## gamma-TiAl [P4/mmm], +2% uniaxial strain along [100], other dimensions held
DFT (PBE) results
lowest optical-branch frequency at the BZ center (negative for an imaginary mode): 255.9 cm-1

## ZnSnN2 [R3m]
PET-MAD-S 1.6 (machine-learned potential) results
lowest optical-branch frequency at the BZ center (negative for an imaginary mode): 97.57 cm-1

## TaSSe [P$\bar{6}$m2]
rev-vdW-DF2 results
lowest optical-branch frequency at the BZ center (negative for an imaginary mode): 11.25 cm-1

## Zn$_3$V [Pm$\bar{3}$m], biaxially strained by -4.5% in the (001) plane, cell otherwise fixed
DFT (PBE) results
lowest optical-branch frequency at the BZ center (negative for an imaginary mode): 170.1 cm-1

## rock-salt SrO [Fm-3m], -2% uniaxial strain along [001]
DFT (PBEsol) results
lowest optical-branch frequency at the BZ center (negative for an imaginary mode): 190.2 cm-1
⟨ε$_∞$⟩: 3.891
measured: unstrained SrO (NaCl type, Fm-3m): electronic permittivity 3.31

## Al$_5$In$_2$P$_2$Sb$_5$ [Cm]
PET-OMat-S (machine-learned potential) results
lowest optical-branch frequency at the BZ center (negative for an imaginary mode): 35.99 cm-1

## YLa [P$\bar{6}$m2], under 4 GPa pressure
PET-MAD-S 1.6 (machine-learned potential) results
lowest optical-branch frequency at the BZ center (negative for an imaginary mode): 62.18 cm-1

## Au$_2$Ti [I4/mmm], +0.8% (001) biaxial strain
MACE-MPA-0 (machine-learned potential) results
lowest optical-branch frequency at the BZ center (negative for an imaginary mode): 111.1 cm-1

## HgPbSTe [R3m]
r2SCAN meta-GGA results
remark: doubtful: this method may have relaxed the cell to another structure than the given one
lowest optical-branch frequency at the BZ center (negative for an imaginary mode): 30.09 cm-1

## CuPt-ordered InGaP2 [R3m]
GFN1-xTB (tight binding) results
lowest optical-branch frequency at the BZ center (negative for an imaginary mode): 53.86 cm-1

## SnSi9 [I-4m2], +0.5% uniaxial strain along [001]
PET-MAD-S 1.6 (machine-learned potential) results
lowest optical-branch frequency at the BZ center (negative for an imaginary mode): 78.87 cm-1

## ordered Si$_{0.5}$Ge$_{0.5}$ [Pmma]
MACE-MPA-0 (machine-learned potential) results
lowest optical-branch frequency at the BZ center (negative for an imaginary mode): 106.6 cm-1